Simulation summary

Formula & System & Method & Remark & Adsorption energy of the reacted state relative to the gas-phase molecule (negative if exothermic) [eV] \\
\hline
GaMe3 adsorbed on dried amorphous SiO2, with strained, exposed Si and 1.4 free OH per nm² & coverage 0.69 per nm², reacted: split into GaC2H6 (on O) and CH3 (on Si), 1 Ga-C bond opened & RPBE-D3//r2SCAN+rVV10 & the same calculation in r2SCAN+rVV10 missed its lab check; one small patch, and a learned potential made the glass; the surface is metastable, as it has a lower form; other products may be lower & -2.90 \\
Ta(NtBu)(NEt2)3 adsorbed on bare monoclinic ZrO2(-111) & coverage 0.56 per nm², reacted: split into TaC12H29N3 (on O and Zr) and C4H10N (on Zr), 1 Ta-N bond opened & rev-vdW-DF2//r2SCAN+rVV10 & not checked against measurements; other products may be lower & -2.38 \\